Task: estimate the HSE06 result for In4SbAs3 in Pm-3m (remark: doubtful: it includes the strain energy of another functional's geometry).
Answer: ΔE_f -0.03 eV/atom

Q: What does AM05 give for ZnGa4As4S in R3m (remark: doubtful: it includes the strain energy of another functional's geometry)?
A: The ΔE_f is -0.39 eV/atom.

Task: estimate the PBEsol result for Mg2Sc6C in Fm-3m.
Answer: ΔE_f -0.20 eV/atom

Task: estimate the r2SCAN+rVV10 result for Mg2PtO4 in Imma.
Answer: ΔE_f -2.03 eV/atom

Q: What does r2SCAN give for Li2BeSiSe4 in I-4?
A: The ΔE_f is -1.00 eV/atom.

Task: estimate the SevenNet-l3i5 (machine-learned potential) result for TiMoGe2Si2 in Amm2.
Answer: ΔE_f -0.31 eV/atom

Q: What does revTPSS give for Pb2SbI in R-3m?
A: The ΔE_f is -0.27 eV/atom.

Task: estimate the PBEsol result for MgTi2Ta in Cmmm.
Answer: ΔE_f 0.08 eV/atom

Q: What does r2SCAN+SOC give for In5As2Sb3 in R3m?
A: The ΔE_f is -0.28 eV/atom.

Task: estimate the SCAN result for KGeSb in P3m1.
Answer: ΔE_f -0.30 eV/atom

Q: What does HSE06 give for yttrium(III) selenide in P-3m1?
A: The ΔE_f is -2.01 eV/atom.

Task: estimate the RPA@r2SCAN result for BaRuCdH6 in Cm.
Answer: ΔE_f -0.25 eV/atom

Q: What does r2SCAN give for RhSn2 in I4/mcm?
A: The ΔE_f is -0.36 eV/atom.

Q: What does OFR2 give for niobium monoxide in P-6m2?
A: The ΔE_f is -1.62 eV/atom.
Experimentally, NbO (Pm-3m) has a formation enthalpy of -418.2 kJ/mol (298 K).

Task: estimate the WC result for CuCNTe in R3m.
Answer: ΔE_f 0.49 eV/atom

Q: What does PBEsol give for RbNaTl2BrCl3 in Pm?
A: The ΔE_f is -1.39 eV/atom.

Task: estimate the WC result for TaAl2 in P4/nmm.
Answer: ΔE_f 0.29 eV/atom

Q: What does r2SCAN give for CsRbSbF5 in Amm2?
A: The ΔE_f is -2.83 eV/atom.

Task: estimate the PET-OMAD-S (machine-learned potential) result for Ga2AlSbAs2 in Cm.
Answer: ΔE_f -0.26 eV/atom

Q: What does PBEsol give for ZrTi3Fe2Al6 in R3m?
A: The ΔE_f is -0.39 eV/atom.

Q: What does r2SCAN-L give for TlMgRhI6 in P312?
A: The ΔE_f is -0.82 eV/atom.

Task: estimate the PBEsol result for indium monoxide in I4/mmm.
Answer: ΔE_f -1.40 eV/atom

Q: What does PET-OMat-S (machine-learned potential) give for Hf2Mn2Al3 in P6/mmm (remark: not the ground state)?
A: The ΔE_f is -0.17 eV/atom.

Task: estimate the SOGGA result for Ba2SrMgZn2Se6 in C2/m.
Answer: ΔE_f -1.42 eV/atom